r2SCAN+rVV10 run on CrI2 [R-3] finished: total magnetic moment per atom = 1.33 μ_B/atom
r2SCAN run on GdLu₅Al₂C₂ [No. 123] finished: max. atomic moment = 6.96 μB, magnetisation μ0M = 0.00 T, absolute value of the spin polarization at EF = 0.0 %, magnetic energy difference ΔE = E_other − EFM (lowest-energy other order) = -9 meV per magnetic atom
PBE against the same mixture run on lanarkite-type Pb₂MoO₅, compare: mixture finished: PBE decomposition energy Ed (compound minus competing-phase mixture) = -21 meV atom⁻¹
r2SCAN run on LaCu₆Si₂ [No. 63], nonmagnetic calculation finished: atomic volume = 15.2 A^3/atom
r2SCAN run on TlLaOSe [No. 166] finished: crystal density = 7.10 g/cc, energy above the convex hull of competing phases = 7 meV atom⁻¹, crystal binding energy relative to isolated atoms = 5.13 eV per atom
PBE run on Li₂ZnSiO₄ [No. 7] finished: crystal density = 3.37 g/cc, crystal binding energy relative to isolated atoms = 4.96 eV per atom
r2SCAN run on SmCd₂Ga₂ [No. 74] finished: atomic volume = 21.2 A^3/atom
r2SCAN+rVV10 run on ThSiO₄ [No. 88] finished: ΔHf = -3.64 eV per atom [observed: ThSiO4 (thorite, I41/amd): formation enthalpy = -2117.5 kJ/mol, or -3.6577 eV/atom (298.15 K)]